{"formula": "Zn2LiNa3S4", "sg": "Imm2", "case": "+0.8% [100] uniaxial strain", "xc": "r2SCAN", "volume [Å³ per atom]": 19.8}